A 2D sheet of In₅GaTeSe₅ was studied in BEEF-vdW (remark: doubtful), where its ionization energy equals 5.93 eV. The (110) surface of PbClBr (space group Pnma) (7.8 Å film) was studied in DFT (r2SCAN), where its ionization energy equals 7.01 eV.